Q: What does r²SCAN+rVV10 give for beta-aluminium telluride?
A: The bulk over shear modulus is 1.69, the longitudinal sound speed is 2.73 km/s, the transverse sound speed is 1.57 km/s, the mean sound speed is 1.75 km/s, the Debye temperature is 162 K and the minimum lattice thermal conductivity is 0.32 W/(m K).

Task: estimate the r2SCAN meta-GGA result for Mg14CrZn (P-6m2).
Answer: theoretical band gap 0.00 eV

Task: estimate the r²SCAN+rVV10 result for Sn3AsS6 (P21/m).
Answer: mean Bader basin volume (Sn) 19.0 Å³, mean Bader basin volume (As) 20.5 Å³ and mean Bader basin volume (S) 27.7 Å³

Q: What does r2SCAN meta-GGA give for TaSbO4 (Pc)?
A: The nearest neighbours (Ta–O) is 1.91 Å and the nearest neighbours (Sb–O) is 2.04 Å.